DFT results

Task: estimate the r2SCAN+U result for CoPtRuO6 (P-31c).
Answer: Co phonon band center 192 cm-1, Pt phonon band center 188 cm-1, Ru phonon band center 228 cm-1 and O phonon band center 458 cm-1

Task: estimate the r2SCAN meta-GGA result for Li6Sr3Nb2O11 (Pmma).
Answer: Li phonon band center 400 cm-1, Sr phonon band center 150 cm-1, Nb phonon band center 258 cm-1 and O phonon band center 402 cm-1

Q: What does r2SCAN+rVV10 give for PdSO3 (P21/m)?
A: The Pd phonon band center is 182 cm-1, the S phonon band center is 591 cm-1 and the O phonon band center is 495 cm-1.

Q: What does r2SCAN+rVV10 give for Na2AuSb (Cmcm, #63)?
A: The Na phonon band center is 134 cm-1, the Au phonon band center is 68 cm-1 and the Sb phonon band center is 110 cm-1.

Q: What does r2SCAN+rVV10 give for TlSn2Br5 (I4/mcm, #140)?
A: The Tl phonon band center is 35 cm-1, the Sn phonon band center is 75 cm-1 and the Br phonon band center is 89 cm-1.

Q: What does r2SCAN meta-GGA give for BaMnGe (P4/nmm, #129)?
A: The mean phonon frequency is 123 cm-1, the ΘD from the first moment of the phonon DOS is 236 K, the width of the largest phonon bandgap is 0 cm-1, the vibrational zero-point energy is 22.9 meV per atom and the specific isochoric heat capacity cv at T = 298 K is 0.273 J g⁻¹ K⁻¹.

Q: What does r2SCAN meta-GGA give for NiAs-type PtSb (P63/mmc)?
A: The Pt phonon band center is 88 cm-1 and the Sb phonon band center is 124 cm-1.

Q: What does r2SCAN meta-GGA give for Mg2Al3TiS8 (R-3m)?
A: The Mg phonon band center is 269 cm-1, the Al phonon band center is 265 cm-1, the Ti phonon band center is 214 cm-1 and the S phonon band center is 257 cm-1.

Q: What does r2SCAN meta-GGA give for RhSbP (P21/c, #14)?
A: The Rh phonon band center is 198 cm-1, the Sb phonon band center is 151 cm-1 and the P phonon band center is 325 cm-1.

Task: estimate the r2SCAN meta-GGA result for VFeRuAl (F-43m).
Answer: V phonon band center 253 cm-1, Fe phonon band center 241 cm-1, Ru phonon band center 211 cm-1 and Al phonon band center 345 cm-1

Q: What does r2SCAN meta-GGA give for Mn3Ir (P63/mmc, #194)?
A: The Mn phonon band center is 191 cm-1 and the Ir phonon band center is 111 cm-1.

Q: What does r2SCAN meta-GGA give for Rb2ZnH4 (Pnma, #62)?
A: The Rb phonon band center is 70 cm-1, the Zn phonon band center is 128 cm-1 and the H phonon band center is 872 cm-1.